unmodified RuO2 (110) surface, ordered monolayer of C6H6O (R-OH → RO* + H*, R = phenyl, H* on a surface anion), coverage 5.1 molecules nm⁻², 2 per surface cell by optB88-vdW on rev-vdW-DF2 geometries (remark: not checked against measurements; r2SCAN+rVV10's magnetism here may be an artefact; without spin, though the layer may be magnetic) => per-molecule reaction energy ΔE_r (from the uncoated surface and gaseous reactant, ΔE_r < 0 favorable) -1.95 eV
amorphous In-Ga-Zn oxide (In:Ga:Zn = 10:1:1), O atom (of those within 4 Å) whose 1s level changes most at an O vacancy (charge 0) by r2SCAN with half a core hole (remark: such values missed their lab check; a learned potential made the glass; some sites may ionize in a larger cell; some sites aren't minima in HSE06; some sites include a lasting rearrangement of the glass) => site-averaged O K-edge XANES onset energy (26 sites, 0.25 Mb cross-section criterion, 1 eV broadening, energy scale aligned with the measured ZnO peak) 531.07 eV, 26-site minimum of the O K-shell photoabsorption threshold E_th (0.25 Mb crossing, 1 eV smearing, calibrated to the experimental ZnO peak position) 530.51 eV, highest site-resolved O K-edge NEXAFS onset (26 sites, threshold of 0.25 Mb, spectra broadened by 1 eV and calibrated to the experimental peak of ZnO) 532.28 eV, SD (1σ) of the O K-edge XANES onset energy over 26 sites 0.39 eV, average O K-edge XAS onset for the 4 atoms with 2 In and 1 Ga nearest neighbors (σ_abs = 0.25 Mb, 1 eV broadening, calibrated against the measured peak of ZnO) 531.32 eV, ⟨E_onset⟩ of the O K edge (mean of 6 sites coordinated to 3 In, σ_abs = 0.25 Mb, broadening 1 eV, aligned to exp. ZnO peak) 530.82 eV
diffusion of the pair of substitutional Mo and a vacancy on Al sites along the Σ3 (112)[1-10] symmetric tilt grain boundary in CsCl-type IrAl by GGA-PBEsol (remark: not checked against measurements; a path might leave an antisite behind; not relaxed in its magnetic state) => migration activation energy E_a,m parallel to [11-1] 3.94 eV, lowest-direction migration energy relative to bulk -0.75 eV, migration barrier in the easiest direction minus the bulk's, plus the segregation energy -1.47 eV
Ag occupying Ti sites at the (113) twin plane in C54 TiSi2, areal solute density 2.79 atoms/nm², lattice parameters ordered a < b < c by r2SCAN + Landauer transport (remark: this method missed its lab check on pure metals' clean boundaries; may not be converged) => excess specific resistance relative to the clean boundary 0.29 fΩ m², resistance-area product 1.96 fΩ m², 1 − T̄ (T̄ = mean electron transmission probability) 54.1 %, G/A (Landauer) 0.2755 ×10¹⁵ S/m²
amorphous In-Ga oxide (In:Ga = 2:1), H atom (neighbours In at 1.83 Å (which has 5 O), In at 1.98 Å (5 O); nearest O at 2.42 and 2.55 Å) at interstitial H (charge -1; as H on metal; nearest metals In at 1.8 Å, In at 2.0 Å, In at 3.0 Å, In at 3.4 Å and Ga at 3.5 Å) by HSE06 on r2SCAN geometries (remark: such values missed their lab check, which had only other elements; a learned potential made the glass; usually not the lowest form at this charge; includes a lasting rearrangement of the glass) => quadrupolar coupling C_Q(²H) 0.059 MHz, η_Q 0.33
m-zirconium dioxide, Os_Zr, charge -3, spin 1/2, about C1 symmetry, nucleus: Zr with 7 O at 2.05 to 2.36 Å, 3.65 Å from the atom with the most spin by r2SCAN on HSE06 geometries (remark: not checked against measurements; this charge is never the stable one) => e²qQ/h (⁹¹Zr) 28.8 MHz
Te-doped BAs (F-43m, 6.25% of As sites substituted, 2.3×10²¹ cm⁻³), periodic dopants in charge state q = 0, undoped lattice parameters from r2SCAN, w/o SOC by TASK on r2SCAN geometries (remark: not checked against measurements) => zone-folding-corrected Fermi velocity ratio v_F(doped)/v_F(undoped band) 1, retained spectral weight (unfolded band, Fermi surface) 98 %, Te character of the band at the Fermi surface 9.4 %, contribution of the replaced host atom to the band at the Fermi surface before doping 3.5 %
hydroxylated α-Al2O3(0001), with 15.3 bridging OH per nm², W atom (in C10H24N3W; bonded to 3 N, and to 3 O of the surface) of the adsorbed product of the step O-H* + W(NtBu)2(NMe2)2 → O-W(NtBu)2(NMe2)* + HNMe2, coverage 0.73 per nm² by r2SCAN+rVV10 (remark: the product may have lower forms) => shortest W–N bond length 1.75 Å, d_max(W–N) 2.02 Å, shortest adsorbate–surface W–O distance 2.00 Å, max. W-O bond length (adsorbate-substrate) 2.43 Å, perpendicular height above the outermost heavy atom of the adsorbate-free substrate 1.7 Å